Computed values

hydroxylated α-Al₂O₃(11̄02) surface with 4.1 terminal and 4.1 bridging OH groups per nm², surface Al atom (bonded to 6 O; 1.5 Å below the surface's top heavy atom; one of 5 alike) by HSE06 ΔSCF on r²SCAN+rVV10 geometries -> Al 2p3/2 CLS relative to the substrate component 0.24 eV